DFT results

Q: What does DFT (PBEsol) give for a (001)-oriented film of MgZrN<sub>2</sub> (t<sub>film</sub> ≈ 11 Å, surface ∥ parent {11-20}_hex, Ca replacing the outermost Mg)?
A: The EA is 1.65 eV.

Task: estimate the HISS result for a (100)-oriented surface of tetragonal Rb<sub>2</sub>CdSnTe<sub>4</sub> (I-42m, tetragonal) (8.8-Å-thick slab).
Answer: EA 3.69 eV

Task: estimate the rev-vdW-DF2 result for a two-dimensional crystal of hexagonal SnSSe (P6<sub>3</sub>mc, hexagonal) (number of layers: 1) (remark: doubtful).
Answer: EA 5.63 eV

Q: What does r2SCAN meta-GGA give for a (10-10)-oriented surface of hexagonal BaPdO<sub>3</sub> (P6<sub>3</sub>mc, hexagonal) (14.7-Å-thick slab)?
A: The EA is 2.24 eV.

Q: What does DFT (PBEsol) give for a (001)-oriented surface of tetragonal Pb<sub>2</sub>SeTe (P4/nmm, tetragonal) (12.6-Å-thick slab)?
A: The EA is 3.94 eV.

Q: What does HISS give for a (100)-oriented surface of tetragonal CsCdAs (P4/nmm, tetragonal) (11.5-Å-thick slab)?
A: The EA is 2.35 eV.

Q: What does r2SCAN meta-GGA give for a (100)-oriented film of RbCaSb (thickness of about 11 Å, with substitution of the outermost Ca by Ba)?
A: The EA is 1.54 eV.

Task: estimate the HSE06 hybrid DFT result for a (110)-oriented surface of tetragonal GeTe (P4/m, tetragonal) (13.8-Å-thick slab).
Answer: EA 4.32 eV
In experiments on GeTe (R3m), the electron affinity is 4.2 eV (2e+20 carriers per cm³, from Al-Al2O3-GeTe junction, tunnelling).

Task: estimate the DFT-LDA result for a two-dimensional crystal of hexagonal AsSeCl (P6<sub>3</sub>mc, hexagonal) (number of layers: 1) (remark: doubtful).
Answer: EA 5.32 eV

Q: What does DFT (PBEsol) give for the (100) surface of Cs2NiCl5 (I4mm) (18.0 Å film)?
A: The EA is 5.62 eV.

Task: estimate the N12 result for a (010)-oriented surface of OI-HfO<sub>2</sub> (15.0-Å-thick slab).
Answer: EA 3.12 eV
Experiment gives HfO2 (phase not stated) an electron affinity of 2.5 eV.

Task: estimate the DFT (PBEsol) result for a sheet of TlHCl2 (P21/m) (1 layer).
Answer: EA 3.55 eV